At the DD-RSH-CAM level, Rh incorporated on the Ga sublattice (RhGa) in GaAlSb2 (P-4m2, #115) (alloy with ordered site occupancies) shows a Rh–Sb nearest-neighbour bond length for charge -2 of 2.57 Å and an off-center distance of the Rh dopant, charge state -2 of 0.21 Å.